| crystal | space group | system | method | result | experiment |
|---|---|---|---|---|---|
| YAl5N6 | P3m1 | +3% biaxial strain in the (11-20) plane | LDA | hole effective mass mh* harmonically averaged over directions 1.024 m0 | - |
| hexagonal ScCo3B2 | P6/mmm, #191 | - | PBEsol | density 6.789 g/cc; mean nearest-neighbor separation 2.154 angstrom; lattice constant a 4.840 angstrom; unit-cell parameter c 2.935 angstrom; average distance from the Sc site to its 20 nearest neighbors 2.830 angstrom | a = 4.889 Å (298 K) |